At the DD-PBE0 on HSE06 geometries level, a fluorine interstitial paired with a lithium dopant on a gallium site in Ga1 N1 (charge -2, spin 1/2, about Cs symmetry, nucleus: N with 4 Ga at 1.93 to 1.98 Å, 2.84 Å from the atom with the most spin, mean of 2 alike) shows an a_iso(¹⁴N) of 2.40 MHz, a dipolar hyperfine coupling T of ¹⁴N (A∥ = A_iso + 2T) of 1.20 MHz, a quadrupolar coupling constant C_Q for nitrogen-14 of -0.44 MHz and a N↑ − N↓ in the atom's Voronoi cell of 0.018 electrons.
At the HSE06 level, Be on Al's site next to C on N's site in wurtzite AlN (P63mc) (charge -1, spin 1/2, about C3v symmetry, nucleus: N with 4 Al at 1.88 to 1.93 Å, 3.02 Å from the atom with the most spin, mean of 3 alike) shows an a_iso(¹⁴N) of 6.12 MHz, a dipolar hyperfine coupling T of ¹⁴N (A∥ = A_iso + 2T) of 1.69 MHz, a quadrupolar coupling constant C_Q for nitrogen-14 of 0.08 MHz, a N↑ − N↓ in the atom's Voronoi cell of 0.031 electrons, a net s-electron spin within the atom's projector augmented-wave sphere of 0.002 electrons and a l = 1 component of the spin population in the atom's PAW sphere of 0.021 electrons.